DFT results

H segregated at the Σ9 (114)[1-10] symmetric tilt grain boundary in bcc W, replacing the most tightly squeezed tungsten atom, one solute atom for every 0.85 nm² by r²SCAN (remark: this method missed its lab check; the solute relaxes over 1 Å off that site) => solute binding energy relative to an interstitial site in bulk W, negative if bound 0.92 eV
N segregated to the coincidence interface between W(001) and TiN(001), 0.80 nm² of interface per solute atom, surface cell ratio 8:9, relative rotation 45°, residual TiN strain -0.2% / -0.2% by RPBE (remark: not checked against measurements; an idealized interface, with no sites tried inside the TiN) => solute binding energy at the most stable site relative to an interstitial site in bulk W, negative if bound -3.15 eV